Calculated properties

Task: estimate the HSE06 ΔSCF on r2SCAN+rVV10 geometries result for a Si atom (in H8NSi3; bonded to 2 H and N, and to O of the surface) of reacted trisilylamine (split into H8NSi3 (on Cu and O) and H (on Cu)) on bare Cu2O (111) substrate (surface coverage 0.81 nm⁻²) (remark: its lab check passed, but had no case like this; another termination may be more stable; the surface is metastable, as it has a lower form; other products may be lower).
Answer: Si 2p3/2 core ionization energy (relative to the vacuum level of the surface with no adsorbate, calibrated using one experimental peak) 106.80 eV

Task: estimate the PBEsol ΔSCF on r2SCAN+rVV10 geometries result for a surface Si atom (bonded to Si and 2 Ge, and to Cl of the adsorbate; 0.7 Å below the adsorbate-free surface's top heavy atom) beside intact adsorbed MoO2Cl2 on uncovered (100) face of Si0.5Ge0.5, reconstructed into asymmetric dimers with primitive (2×2) periodicity (surface coverage 0.82 nm⁻²) (remark: its lab check passed, but had no case like this; one random arrangement of the alloy; at best metastable, as a reacted form is lower).
Answer: Si 2p3/2 core ionization energy (relative to the vacuum level of the surface with no adsorbate, calibrated using one experimental peak) 104.89 eV and Si 2p3/2 binding energy shift relative to the substrate peak 0.60 eV

Task: estimate the r2SCAN ΔSCF on r2SCAN+rVV10 geometries result for a Si atom (bonded to 4 F) of intact adsorbed SiF4 on fluorinated (-111) facet of m-HfO2 (θ_F = 18.3 nm⁻²) (surface coverage 0.76 nm⁻²) (remark: its lab check passed, but had no case like this; the surface is metastable, as it has a lower form).
Answer: Si 2p3/2 core ionization energy (relative to the vacuum level of the surface with no adsorbate, calibrated using one experimental peak) 111.59 eV

Task: estimate the r2SCAN ΔSCF on r2SCAN+rVV10 geometries result for a Si atom (in SiH2; bonded to 2 H, and to 3 W of the surface) of reacted SiH3Cl (split into SiH3 (on W) and Cl (on W)) on clean W(110) (surface coverage 0.88 nm⁻²) (remark: its lab check passed, but had no case like this; other products may be lower).
Answer: Si 2p3/2 core-level binding energy (CLBE, Fermi-level reference, aligned to one measured peak) 99.77 eV

Task: estimate the PBEsol ΔSCF on r2SCAN+rVV10 geometries result for a Si atom (in H2ISi; bonded to 2 H and I, and to F of the surface) of reacted SiH2I2 (split into FH2ISi (with F from the slab, with no bond to the surface) and I (on Zn)) on fluorinated ZnO(10-10) surface of wurtzite, 11.9 F per nm² (surface coverage 0.75 nm⁻²) (remark: its lab check passed, but had no case like this; the surface is metastable, as it has a lower form; other products may be lower).
Answer: Si 2p3/2 core ionization energy (relative to the vacuum level of the surface with no adsorbate, calibrated using one experimental peak) 108.18 eV

Q: What does r2SCAN ΔSCF on r2SCAN+rVV10 geometries give for a surface Si atom (bonded to 4 Ti and 2 Si, and to S of the adsorbate; level with the adsorbate-free surface's top heavy atom) beside intact adsorbed COS on bare TiSi2 (001) substrate (C54 phase) (surface coverage 0.64 nm⁻²) (remark: its lab check passed, but had no case like this; the thin slab distorts; the surface is metastable, as it has a lower form; partly dissociated, with a bond stretched by over 18%)?
A: The Si 2p3/2 core-level binding energy (CLBE, Fermi-level reference, aligned to one measured peak) is 99.80 eV, the Si 2p3/2 binding energy shift relative to the substrate peak is 0.83 eV, the Si 2p3/2 XPS shift due to initial-state effects, measured from the substrate's own peak is 0.86 eV and the final-state contribution to the Si 2p3/2 core-level shift relative to the substrate peak is -0.03 eV.

Task: estimate the PBEsol ΔSCF on r2SCAN+rVV10 geometries result for a surface Si atom (bonded to 3 Co and Si, and to Si of the adsorbate; level with the adsorbate-free surface's top heavy atom) beside reacted SiI4 (split into I2Si (on Co and Si) and 2 × I (on Co and Si)) on adsorbate-free CoSi2(111) cut to expose an intact Si-Co-Si sandwich layer (surface coverage 0.91 nm⁻²) (remark: its lab check passed, but had no case like this; other products may be lower).
Answer: Si 2p3/2 core-level binding energy (CLBE, Fermi-level reference, aligned to one measured peak) 99.32 eV and Si 2p3/2 binding energy shift relative to the substrate peak -0.26 eV

Task: estimate the PBEsol ΔSCF on r2SCAN+rVV10 geometries result for a surface Si atom (bonded to 4 O, and to N of the adsorbate; 1.0 Å below the adsorbate-free surface's top heavy atom) beside intact adsorbed Sn(NMe2)4 on dehydrated amorphous SiO2 with strained, exposed Si sites and 1.4 free OH/nm² (surface coverage 0.69 nm⁻²) (remark: its lab check passed, but had no case like this; one small patch, and a learned potential made the glass; the surface is metastable, as it has a lower form).
Answer: Si 2p3/2 core ionization energy (relative to the vacuum level of the surface with no adsorbate, calibrated using one experimental peak) 108.33 eV and Si 2p3/2 binding energy shift relative to the substrate peak -0.24 eV

Q: What does PBEsol ΔSCF on r2SCAN+rVV10 geometries give for a surface Si atom (bonded to 3 N, and to Co of the adsorbate; 0.2 Å below the adsorbate-free surface's top heavy atom) beside intact adsorbed dicobalt hexacarbonyl tert-butylacetylene on β-Si3N4 (0001) surface without adsorbates (surface coverage 0.67 nm⁻²) (remark: its lab check passed, but had no case like this; the surface is metastable, as it has a lower form; partly dissociated, with a bond stretched by over 18%; at best metastable, as a reacted form is lower; a bond of the surface opens)?
A: The Si 2p3/2 core ionization energy (relative to the vacuum level of the surface with no adsorbate, calibrated using one experimental peak) is 106.39 eV and the Si 2p3/2 binding energy shift relative to the substrate peak is -0.34 eV.

Q: What does HSE06 ΔSCF on r2SCAN+rVV10 geometries give for a surface Si atom (bonded to N and 2 Si, and to O of the adsorbate; 1.6 Å below the adsorbate-free surface's top heavy atom) beside reacted HCOOH (inserted into a surface Si-Si bond) on Si(100)-2×1 surface saturated with H–Si–Si–NH2 dimers, all oriented the same way within a row (surface coverage 0.85 nm⁻²) (remark: other products may be lower)?
A: The Si 2p3/2 core ionization energy (relative to the vacuum level of the surface with no adsorbate, calibrated using one experimental peak) is 104.70 eV and the Si 2p3/2 binding energy shift relative to the substrate peak is 1.34 eV.

Q: What does PBEsol ΔSCF on r2SCAN+rVV10 geometries give for a Si atom (bonded to 4 O) of intact adsorbed Si(OEt)4 on clean Al(111) (surface coverage 0.91 nm⁻²) (remark: its lab check passed, but had no case like this; the hole is probably overscreened in this small cell)?
A: The Si 2p3/2 core-level binding energy (CLBE, Fermi-level reference, aligned to one measured peak) is 103.50 eV.

Q: What does HSE06 ΔSCF on r2SCAN+rVV10 geometries give for a Si atom (bonded to 3 H and N, and to N of the surface) of intact adsorbed SiH3(NMe2) on bare AlN (10-10) substrate (surface coverage 1.08 nm⁻²) (remark: its lab check passed, but had no case like this; at best metastable, as a reacted form is lower)?
A: The Si 2p3/2 core ionization energy (relative to the vacuum level of the surface with no adsorbate, calibrated using one experimental peak) is 106.21 eV.

Q: What does PBEsol ΔSCF on r2SCAN+rVV10 geometries give for a surface Si atom (bonded to 4 Ni and Si, and to O of the adsorbate; 0.1 Å above the adsorbate-free surface's top heavy atom; one of 3 alike) beside intact adsorbed Ti(OMe)4 on bare NiSi(010), in the setting Pnma, whose b is the shortest axis (coverage 0.89 per nm²) (remark: its lab check passed, but had no case like this; the thin slab distorts; the surface is metastable, as it has a lower form; partly dissociated, with a bond stretched by over 18%)?
A: The Si 2p3/2 core-level binding energy (CLBE, Fermi-level reference, aligned to one measured peak) is 100.16 eV and the Si 2p3/2 binding energy shift relative to the substrate peak is 0.39 eV.

Task: estimate the r2SCAN ΔSCF on r2SCAN+rVV10 geometries result for a Si atom (in C3H9Si; bonded to 3 C, and to O of the surface) of reacted SiMe3Cl (split into C3H10OSi (with OH from the slab, with no bond to the surface) and Cl (on Ga)) on (3OH + H2O)/GaN(0001) with one adsorbate on each top-layer Ga (surface coverage 0.95 nm⁻²) (remark: its lab check passed, but had no case like this; the slab has an unscreened polarization field; the surface is metastable, as it has a lower form; the slab's own field lowers the top's lines by roughly 0.2 eV against the substrate's; other products may be lower).
Answer: Si 2p3/2 core ionization energy (relative to the vacuum level of the surface with no adsorbate, calibrated using one experimental peak) 105.80 eV

Q: What does RPBE ΔSCF on r2SCAN+rVV10 geometries give for a Si atom (in SiH; bonded to H, and to 3 Co of the surface) of the adsorbed product of the step SiH2* → SiH* + H* (earlier: SiH4 dissociates at its bond to H, then the fragment gives H to the face) on bare Co(0001) (coverage 1.19 per nm²) (remark: its lab check passed, but had no case like this; the product may have lower forms)?
A: The Si 2p3/2 core-level binding energy (CLBE, Fermi-level reference, aligned to one measured peak) is 99.14 eV.

Q: What does PBEsol ΔSCF on r2SCAN+rVV10 geometries give for a Si atom (in C4H12N2Si; bonded to 2 N, and to 2 Ir of the surface) of reacted SiH2(NMe2)2 (split into C4H12N2Si (on Ir) and 2 × H (on Ir)) on clean Ir(111) (surface coverage 0.98 nm⁻²) (remark: its lab check passed, but had no case like this; other products may be lower)?
A: The Si 2p3/2 core-level binding energy (CLBE, Fermi-level reference, aligned to one measured peak) is 100.00 eV.